Computed values

Formula	Symmetry	System	Theory	Remark	Result
Hf$_3$Zn$_3$N	#227	Pb incorporated on the Hf sublattice, 1 in 12	vdW-DF2	doubtful: it includes the strain energy of another functional's geometry	energy of substitution 3.06 eV
Ta$_3$Mo$_4$	-	(001)-cut slab, about 11 Å thick ({100} on the underlying cubic axes), with Nb for the outermost Mo	HSE06	doubtful	workfunction 4.11 eV
Ca$_5$MgTeS$_5$	#8	-	HSE06	doubtful: it includes the strain energy of another functional's geometry	mixing enthalpy with respect to C2/m Ca$_5$MgS$_6$ and C2/m Ca$_5$MgTe$_6$ 38.60 meV atom⁻¹
LiAg$_4$Cu	#38	-	r²SCAN	-	average nearest-neighbor distance around Li (CN = 12) 2.838 Å
Cd₃SSeTe₄Zn₃	Cm, #8	-	HSE06	-	calculated band gap E$_g$ 1.60 eV
Ti2Nb2MoNi	P4mm	-	HSEsol	-	DOS near E$_F$ (about ±0.4 eV) 0.757 states/eV per atom; mixing enthalpy with respect to P4/mmm Ti$_4$MoNi and P4/mmm Nb$_4$MoNi -29.76 meV atom⁻¹
CrRhPt$_{14}$	#123	neutral vacancy on the Pt sublattice (site 3 of 5), 32-atom cell	r²SCAN	doubtful	net magnetic moment of the simulation cell (spin only) 0.925 μB
Ba$_4$SbTe$_2$Br(100)	#139	13.8 Å film	HISS	doubtful: it includes the strain energy of another functional's geometry	surface energy per unit area 0.28 J/m^2
ordered Sc$_{0.875}$Al$_{0.125}$N	#10	-	r²SCAN	-	cell length a 5.456 Å; unit-cell edge length b 3.145 Å; lattice parameter c 10.42 Å
KZnSb	P63/mmc	(11-20) surface, 9.0 Å film	r²SCAN	-	VBM depth below vacuum 4.05 eV
B2 TiRu	#221	Li incorporated on the Ti sublattice, 1 in 16	r²SCAN	-	cell length a 3.058 Å; average distance from the dopant site to its 8 nearest neighbors 2.683 Å; relative change in mean atomic volume -0.840 %
Sc$_3$Mo$_4$(100)	#139	4.8 Å film	PBEsol	-	workfunction 3.45 eV
c-Zr$_3$N$_4$	#220	K incorporated on the Zr sublattice, 1 in 12	r²SCAN	-	cell length a 6.854 Å; average distance from the dopant site to its 8 nearest neighbors 2.709 Å; relative change in mean atomic volume 3.416 %
CsClF$_6$(11-20)	#148	3.9 Å film	HSE06	-	electron affinity 3.97 eV
Ti$_2$Te$_3$	#12	-	PBEsol	-	volume 23.4 Å³/atom
Au8Cu4Bi	C2/m	Cd substituting for Au (14-fold site), 1 in 16	PET-OMat-S (machine-learned potential)	-	energy of substitution -0.36 eV